[PBEsol] orthorhombic Fr4RbBr5 (010) (Immm), film thickness 14.5 Å: ionisation energy = 5.62 eV
[r2SCAN] tetragonal AgPbSeF (P4/nmm): volume = 20.3 Å3/atom
[WC] Ti6Bi2As (P31m), neutral Bi vacancy, 27-atom cell: density of states N(E) averaged over approximately E_F ± 0.4 eV = 1.027 states/eV per atom
[SG4] Rb4GaI5 (I4), (100) surface, 22.5 Å film: electron affinity (EA) = 1.65 eV
[HSE06] Sr2PbO4-type cadmium orthostannate, H_{O} (4-fold site), 1 in every 16 substituted: computed largest gap near E_F = 2.455 eV, computed E_LUMO − E_HOMO = 0.000 eV
[EAM (force field)] orthorhombic TaPd3 (Pmmn): lowest zone-center optical phonon frequency (negative if imaginary) = 10.60 1/cm
[HSE12s] rhombohedral MgNi2In4 (10-11) (R-3m), film thickness 11.1 Å: computed band-gap energy = 0.00 eV
[HSEsol] orthorhombic Mg8PdAu2 (001) (Immm), film thickness 12.5 Å (remark: doubtful: it includes the strain energy of another functional's geometry): γ_surf = 1.03 J/m2
[r2SCAN] rhombohedral LaPtNiAl (R3m), Fe_{Al}, 1 in every 8 substituted (remark: doubtful): net spin magnetic moment per cell = 2.852 μ_B
[PBEsol+DMFT] V4InC2As (P-6m2), Cr substituting for V (site 2 of 2), 1 in 16: maximum dynamically screened moment of a d shell in the paramagnetic state = 0.496 μ_B, instantaneous d-shell moment (maximum over sites) = 2.040 μ_B
[mBEEF] tetragonal Hf2NiSi2 (100) (P4/mbm), film thickness 12.3 Å: density of states N(E) averaged over approximately E_F ± 0.2 eV = 0.405 states/eV per atom
[r2SCAN+rVV10] rhombohedral AuCoO2 (11-20) (R-3m), film thickness 12.9 Å: computed band-gap energy = 0.00 eV
[r2SCAN+SOC] orthorhombic Zr4Cu2Au2AlGa3 (Cmm2): Zr4Au4AlGa3–Zr4Cu4AlGa3 mixing energy (P-43m endmembers as reference) = 13.20 meV per atom
[LDA] PtAu2Zn (P4mm), Cu substituting for Zn, 1 in 8: density of states N(E) averaged over approximately E_F ± 0.4 eV = 0.297 states/eV per atom
[PBEsol] orthorhombic RuSn3Pb5 (Amm2) (remark: doubtful: the cell and its end members may not have kept one structure): RuSn8–RuPb8 mixing energy (P-62m endmembers as reference) = 18.11 meV per atom
[AM05] tetragonal LaY2Sc2 (P4/mbm) (remark: doubtful: it includes the strain energy of another functional's geometry): E_f = 0.11 eV atom⁻¹
[r2SCAN] orthorhombic Hf3Rh2CuGaAl2 (010) (Amm2), film thickness 6.2 Å: work function = 4.21 eV
[HSEsol] trigonal Cs2NaFeH6 (11-20) (P-3m1), film thickness 12.3 Å: largest atomic spin magnetic moment = 0.967 μ_B
[PBEsol+D3(BJ)] spinel ZnGa2O4 (Fd-3m), Se substituting for Ga, 1 in 8: net spin magnetic moment per cell = 1 μ_B, largest atomic spin magnetic moment = 0.501 μ_B
[r2SCAN] cubic Zr3Zn3N (Fd-3m): E_f = -0.85 eV atom⁻¹
[PBEsol] orthorhombic Ta5Pd (010) (Cmmm), film thickness 20.2 Å: work function = 4.79 eV
[PET-OMat-S (machine-learned potential)] rhombohedral RhNiSi4 (R-3m): lowest zone-center optical phonon frequency (negative if imaginary) = 80.37 1/cm
[PBEsol] PdNi2Ge2 (Pm), (010) surface, 5.5 Å film: γ_surf = 1.60 J/m2
[HISS] orthorhombic TaWN2 (110) (Cmc21), film thickness 4.1 Å (remark: doubtful: it includes the strain energy of another functional's geometry): γ_surf = 2.82 J/m2
[TASK] monoclinic VO3 (C2/m): largest atomic spin magnetic moment = 0.838 μ_B
[r2SCAN] tetragonal LiInSe2 (LISe) (I41/amd), Sb_{Se}, 1 in every 16 substituted: a-axis length = 5.645 Å, cell parameter along the c axis = 11.24 Å, ⟨d⟩ from the doped site to its 6 NNs = 2.976 Å, relative change in mean atomic volume = 1.627 %
[r2SCAN+D3(BJ)] monoclinic Zr3MoRu2Si3 (Cm), V_{Si}[0] (next to 1 Mo, 2 Ru and 6 Zr), 27-atom supercell, referenced to the pure elements: defect formation enthalpy ΔH_f = 4.25 eV
[PBEsol+D3(BJ)] orthorhombic BaGeAsP (I212121): BaGeP2–BaGeAs2 mixing energy (I-42d endmembers as reference) = 5.426 meV per atom
[GFN1-xTB (tight binding)] trigonal MoSi5C6 (P3m1): density of states N(E) averaged over approximately E_F ± 0.4 eV = 0.167 states/eV per atom
[MACE-MPA-0 (machine-learned potential)] Hf3Ti7Ga3Sb3 (P-62m), As substituting for Sb, 1 in 6: energy of substitution = -0.97 eV
[r2SCAN] tetragonal Zr5Ti4Ir4 (110) (I4/m), film thickness 7.5 Å: density of states N(E) averaged over approximately E_F ± 0.2 eV = 1.125 states/eV per atom
[optB88-vdW] tetragonal Sr2LaRh4Sb3 (P-4m2), V_{Sb}[0] (4-fold site), 30-atom supercell, referenced to the pure elements (remark: doubtful: it includes the strain energy of another functional's geometry): defect formation enthalpy ΔH_f = 2.95 eV